Simulation summary

r2SCAN ΔSCF run on zinc-blende GaAs (F-43m), B on Ga's site next to a vacancy of Ga, charge -3, atom: As with 1 B at 2.13 Å and 2 Ga at 2.45 to 2.46 Å, 2.1 Å from the defect (remark: such values missed their lab check; one k-point can split like atoms by about 0.3 eV) finished: As 3d core-level shift relative to the perfect crystal = -1.21 eV, As 3d BE shift due to initial-state effects, relative to the perfect lattice = -1.22 eV, final-state term of the As 3d CLS (referenced to the defect-free bulk) = 0.01 eV